Computed values

Calculations on a (001) slab of TiMnO4 (space group #13) (4.9 Å film) with DFT-HSE06 (remark: not the ground state) yield an average nearest-neighbor distance of 1.787 Å, a film thickness t from the outermost nuclear positions of 3.932 Å and a min. internuclear distance of 1.774 Å.
Calculations on a (110) slab of Ni2AgAl3 (space group #123) (4.1 Å film) with DFT-r2SCAN yield an average nearest-neighbor distance of 2.474 Å, a film thickness t from the outermost nuclear positions of 2.360 Å and a min. internuclear distance of 2.387 Å.
Calculations on a (100) film of LaNiCuSi2 (about 8 Å thick (on the ordered crystal's own axes), with Ag for the outermost Cu) with DFT-PBEsol yield an average nearest-neighbor distance of 2.483 Å, a geometric thickness (center to center of the outermost atoms) of 6.255 Å and a nearest-neighbor distance between a substituted site and the rest of the film of 2.470 Å.
Calculations on a (10-11) slab of V2S3 (space group #167) (7.0 Å film) with DFT-PBEsol (remark: doubtful) yield an average nearest-neighbor distance of 2.203 Å, a film thickness t from the outermost nuclear positions of 6.669 Å and a min. internuclear distance of 2.163 Å.
Calculations on a (100) slab of D023 ZrAl3 (10.0 Å film) with DFT-r2SCAN yield an average nearest-neighbor distance of 2.821 Å, a film thickness t from the outermost nuclear positions of 8.352 Å and a min. internuclear distance of 2.782 Å.
Calculations on a (001)-oriented film of Co5Ni2 (about 11 Å thick ({210} on the underlying cubic axes), with Ru for the outermost Co) with DFT-PBEsol yield an average nearest-neighbor distance of 2.420 Å, a geometric thickness (center to center of the outermost atoms) of 10.02 Å and a nearest-neighbor distance between a substituted site and the rest of the film of 2.416 Å.
Calculations on a (001) slab of IrCo (space group #141) (5.6 Å film) with DFT-PBEsol yield an average nearest-neighbor distance of 2.539 Å, a film thickness t from the outermost nuclear positions of 3.611 Å and a min. internuclear distance of 2.530 Å.
With r²SCAN+D3(BJ), we obtain for an atomically thin sheet of Hf2TaSe4Te2 (space group #12) (1 layer) an average nearest-neighbor distance of 2.671 Å, a geometric thickness (center to center of the outermost atoms) of 3.781 Å, an a-axis lattice constant of 3.732 Å and a unit-cell parameter b of 19.41 Å.
With DFT-r2SCAN, we obtain for a (311) slab of L12 Ni3Ge (6.4 Å film) an average nearest-neighbor distance of 2.353 Å, a film thickness t from the outermost nuclear positions of 5.164 Å and a min. internuclear distance of 2.332 Å.
With DFT-PBEsol, we obtain for the (101) surface of Rh2CoAl3 (space group P4/mmm) (11.1 Å film) an average nearest-neighbor distance of 2.456 Å, a film thickness t from the outermost nuclear positions of 9.924 Å and a min. internuclear distance of 2.331 Å.
With DFT-PBEsol, we obtain for a (001)-oriented film of NbGe (about 10 Å thick, with Ti for the outermost Nb) an average nearest-neighbor distance of 2.625 Å, a geometric thickness (center to center of the outermost atoms) of 8.328 Å and a nearest-neighbor distance between a substituted site and the rest of the film of 2.588 Å.
Calculations on a (110) slab of NaO3 (space group #44) (13.4 Å film) with DFT-r2SCAN yield an average nearest-neighbor distance of 1.587 Å, a film thickness t from the outermost nuclear positions of 11.54 Å and a min. internuclear distance of 1.333 Å.
Calculations on a (001) slab of scheelite-type TmVO4 (5.5 Å film) with DFT-PBEsol yield an average nearest-neighbor distance of 1.795 Å, a film thickness t from the outermost nuclear positions of 4.521 Å and a min. internuclear distance of 1.682 Å.
With DFT-PBEsol, we obtain for a (110) slab of Pb3Sn2S4Se (space group #107) (11.7 Å film) an average nearest-neighbor distance of 2.695 Å, a film thickness t from the outermost nuclear positions of 8.821 Å and a min. internuclear distance of 2.568 Å.
Calculations on the (10-10) surface of Ta5Mo (space group P-3m1) (15.9 Å film) with DFT-r2SCAN yield an average nearest-neighbor distance of 2.766 Å, a film thickness t from the outermost nuclear positions of 14.52 Å and a min. internuclear distance of 2.637 Å.
Calculations on a (100) slab of Ca2HfO4 (space group #55) (14.2 Å film) with DFT-HSE06 yield an average nearest-neighbor distance of 2.133 Å, a film thickness t from the outermost nuclear positions of 13.65 Å and a min. internuclear distance of 1.954 Å.